Simulation summary

* AlEt3 adsorbed on bare α-quartz SiO2(0001), closed by siloxane bridges, adsorbed without dissociation, 0.70/nm²: r²SCAN+rVV10 closest-contact distance between adsorbate Al and surface O atoms not bonded to each other 2.62 Å, largest adsorption-induced change in Al-C bond length 0.010 Å